First-principles data

Q: What does PBE give for Cs2Ba8Pt3Au7 (space group Amm2)?
A: The cohesive energy is 3.39 eV/atom and the states at Fermi level is 0.54 per eV per atom.

Task: estimate the r²SCAN result for Ti2ON2 (space group Iba2, #45).
Answer: cohesive energy 6.50 eV/atom